Computed values

- gaseous AlCl2(OiPr), name: dichloro(isopropoxo)aluminium: ωB97M-V without VV10//ωB97X-D3(BJ) (remark: not checked against measurements) static electronic polarizability (αxx + αyy + αzz)/3 13.5 Å³
- reaction Ru(acac)3(g) + 9/2 H2(g) → Ru(s) + 3 CH3CCH(g) + 3 C2H2(g) + 6 H2O(g), acac: acetylacetonate: ωB97M-V with measured sublimation enthalpies (remark: this method missed its lab check) enthalpy of reaction at 298 K 9.16 eV
- pristine NiAl(110), C atom (bonded to 3 H and C; one of 4 alike) of intact adsorbed Si(OEt)4, surface coverage 1.08 nm⁻²: r²SCAN on r²SCAN+rVV10 geometries (remark: partly dissociated, with a bond stretched by over 18%; the hole is probably overscreened in this small cell) net Bader charge of the core-ionized carbon atom, core-hole charge included -1.12 e, increase in the adsorbate's Bader electron population with the core hole (an overestimate of the charge transfer) 0.46
- H atom transfer from adsorbed CH2OH to the Si-terminated (112) surface of tetragonal WSi2, leaving CHOH*: r²SCAN+rVV10//rev-vdW-DF2 (remark: not checked against measurements; the surface itself rearranges) reaction energy relative to isolated adsorbed species, without coadsorbate interactions 0.07 eV
- rutile TiO2 with 1 La for Ti and 1 Sb for Ti in 8 formula units, lowest arrangement found, stress-free, space group C2, the ideal rutile cell's axes a ≤ b: DFT-PBEsol (remark: not checked against measurements; the rutile cell is partly reconstructed; functionals give different forms of the rutile cell) lattice parameter a 4.736 angstrom, b-axis length 4.736 angstrom, cell parameter along the c axis 3.151 angstrom, volume per formula unit 35.22 Å³, largest absolute difference between a cell angle and 90° 4.2 degrees
- Y–Hg pair (neutral atoms, isolated), lowest-energy state found, classical scattering from the repulsive branch, as a function of c.m. collision energy: scalar-relativistic MP2 (remark: not checked against measurements; less sure, as one determinant describes the pair poorly) momentum transfer cross-section σmt at a collision energy of 100 eV 5.43 Å²
- S⁺ + Pb + 2e⁻ channel in the electron ionization of gas-phase PbS: B2GP-PLYP-D3(BJ)//ωB97X-D3(BJ) (remark: not checked against measurements; an atom's spin-orbit lowering may be too small) thermodynamic energy threshold E_thr at 0 K 14.15 eV
- amorphous InGaZnO4 (cooled at 270 K/ps), In atom (bonded to 5 O; 3.87 Å from the defect) at an O vacancy holding two H (charge 0; as two H on metals; the missing O was bonded to 2 In, 1 Ga and 1 Zn; nearest metals Ga at 1.8 Å, In at 2.2 Å, In at 2.3 Å, Zn at 2.3 Å and In at 3.6 Å): DFT-r2SCAN (remark: such values missed their lab check, which had only other elements; a learned potential made the glass) C_Q(¹¹⁵In) -242 MHz, ηQ 0.66
- the reaction SiI3CH3* → SiI2CH3* + I* on Si-terminated C54-TiSi2(111): optB88-vdW//rev-vdW-DF2 (remark: not checked against measurements) reaction energy relative to isolated adsorbed species, without coadsorbate interactions -0.96 eV
- ZrGa2 (space group Cmmm), r2SCAN structure, axes a < c < b: DFT-HSE06 specific Sharvin conductance, (111) plane 0.418 ×10¹⁵ S/m²
- α-quartz GeO2, S atom occupying an O lattice site (S_O): DFT-HSE06 (remark: this charge state isn't settled) dNN(S–O) at q = +4 1.66 angstrom, Δr(S) from the lattice site, q = +4 2.18 angstrom, dNN(S–Ge) at q = +1 2.27 angstrom, Δr(S) from the lattice site, q = +1 0.63 angstrom, dNN(S–Ge) at q = 0 2.15 angstrom, Δr(S) from the lattice site, q = 0 0.58 angstrom
- a-SiO2 (4.1 OH/nm²), band of the rock of CH3 bonded to C (mixed with the skeletal bend at N bonded to two C and Hf; skeletal bend at Hf bonded to three N and O; the 3rd highest in wavenumber of 3 such; one mode per cell) at the reacting site before the step O-H* + O-Hf(NEtMe)3* → (O)2Hf(NEtMe)2* + HNEtMe (earlier: Hf(NEtMe)4 binds at O-H and loses NEtMe as HNEtMe), cell area 1.5 nm²: rev-vdW-DF2 (remark: such values missed their lab check in r2SCAN+rVV10; one small patch, and a learned potential made the glass) harmonic wavenumber 432 1/cm
- hcp Ru(0001)/fcc Ir(111) interface, listed from the bottom up, strained by up to 0.3%, each crystal's close-packed rows turned from the last one's by 22°: RPBE (remark: the same calculation in r2SCAN missed its lab check; an idealized interface) Wad of the Ru/Ir interface with Ru below 3.94 J/m²
- cubic Mo3Si (space group Pm-3n, No. 223), randomly located silicon vacancy defects (V_Si), 6.2 defects per 100 lattice sites, i.e. 25% of the Si sublattice: DFT-PBEsol N(EF) 0.43 states/(eV atom)
- m-phase ZrO2 (P21/c) containing lutetium at 3.12% and tantalum at 3.12% of all cations, fully relaxed, single Zr30LuTaO64 SQS: HSE06 on r²SCAN+rVV10 geometries (remark: not checked against measurements) calculated bandgap (counting any defect levels) 5.13 eV
- Hf3Ni7 (space group P-1), r2SCAN structure, axes a < b < c: LAK ρλ product (constant mean free path, from the direction-averaged conductivity) 22.1 ×10⁻¹⁶ Ω m²
- gas-phase reaction InMe2(Me-amd) → InMe(Me-amd) + Me, Me-amd: N,N'-dimethylacetamidinato: r²SCAN-D4//PBE0-D3(BJ) (remark: not checked against measurements) bond dissociation enthalpy (BDE) at 298 K 245.3 kJ mol⁻¹
- HfO2 on (0001) GaN, Ga atom (bonded to 4 N at 1.93 to 2.02 Å; 1.6 Å into the GaN from the interface at the N face (000-1) of GaN) in a stack: DFT-HSE06 (remark: one small model of the interface) ground-state intrinsic atomic orbital charge q_IAO of Ga 0.82 e
- Cl–Ta pair (neutral atoms, isolated), lowest electronic state found, interaction energy divided by the bare nuclear Coulomb repulsion: scalar-relativistic r²SCAN (remark: not checked against measurements) screening function at r = 0.7 Å 0.0213, screening function at r = 0.8 Å 0.0149, screening function at r = 0.9 Å 0.0104
- B–F pair (neutral atoms, isolated), pair energy minus the sum of the isolated-atom energies, lowest state found: scalar-relativistic ωB97M-V (remark: not checked against measurements) interatomic potential at 0.05 Å 9367.5 eV, interatomic potential at 0.07 Å 6008.7 eV, interatomic potential at 0.1 Å 3615.6 eV, interatomic potential at 0.125 Å 2553.9 eV, interatomic potential at 0.15 Å 1878.2 eV, interatomic potential at 0.2 Å 1102.4 eV
- SiMe3(NHSiMe3) adsorbed on fluorinated wurtzite ZnO(10-10), with 11.9 F per nm², undissociated, 0.50 molecules/nm²: rev-vdW-DF2//r²SCAN+rVV10 (remark: not checked against measurements; the surface is metastable, as it has a lower form; a bond of the surface opens) Ead (negative values indicate attraction to the surface) -1.46 eV
- polar o-phase (Pca21) ZrO2 (111) film with 5 layers of metal ions and vacuum on both sides, polar along c, each face carrying 1 × 2 Cl in place of 1 O per 46 Å²: r²SCAN+rVV10 (remark: not checked against measurements; it may have no barrier to the lower form; only metastable) mean M–(μ_4-O) bond distance on the face with negative bound charge 2.18 angstrom, average partial charge (Bader) of O with cation coordination number 4 at the negative polar surface -1.33 e
- aqueous scission of the silicon–oxygen bond in SiF3-OSi(OH)F2 (a molecular model for SiO2) by HF in the presence of H3O⁺, associative reaction path, 1 M etchant as a preformed complex, 3 added explicit waters: LC-ωPBE-D3(BJ)/SMD//B3LYP-D4 (remark: this method missed its lab check) Gibbs free energy of activation ΔG‡ at 25 °C for the greatest climb from the reactants or any previously reached minimum 44.7 kJ mol⁻¹, log10 of the Eyring rate constant per bond (s⁻¹) at 25 °C and 1 M preassociated etchant 5.0
- O2 dissociation (O2* → 2 O*) on Ir(111) with 1.9 preadsorbed acac ligands per nm², 1.61 nm² cell, acac: acetylacetonate: rev-vdW-DF2 (remark: this method missed its lab check on clean surfaces' barriers; the barrier may be too high, as the path starts above the reactants' lowest state; the clean surface's cell may differ in width) difference in gas-referenced transition-state energy between the covered and clean surfaces (covered − clean) -0.09 eV